DFT results

When PbCdSn2Sb4 (space group I-4) (+1.6% (001) biaxial strain) is calculated with r2SCAN-L, the electronic density of states near the Fermi level (within about 0.2 eV) is 0.301 states/eV per atom. When LaPt2AgSi2 (space group P-3m1) is calculated with r2SCAN+SOC, the electronic density of states near the Fermi level (within about 0.2 eV) is 0.497 states/eV per atom. We ran rev-vdW-DF2 on Ta4Pd5Pt (space group Cmmm) and found that its electronic density of states near the Fermi level (within about 0.2 eV) is 0.672 states/eV per atom. When VAgGa2 (space group P4/mmm) is calculated with hybrid DFT (HSE06), the electronic density of states near the Fermi level (within about 0.2 eV) is 0.332 states/eV per atom. When Bi2O2Te (space group I4/mmm) (+1.6% biaxial strain in the (110) plane) is calculated with PBEsol+D3, the electronic density of states near the Fermi level (within about 0.2 eV) is 0.077 states/eV per atom. We ran DFT (r2SCAN) on Ag3BiSe4 (space group P-43m) and found that its electronic density of states near the Fermi level (within about 0.2 eV) is 0.567 states/eV per atom. We ran SOGGA on V2AlC MAX phase (space group P63/mmc) and found that its electronic density of states near the Fermi level (within about 0.2 eV) is 0.542 states/eV per atom. When Mo3TiC2Sn2 (space group P3m1) is calculated with SCAN, the electronic density of states near the Fermi level (within about 0.2 eV) is 0.495 states/eV per atom.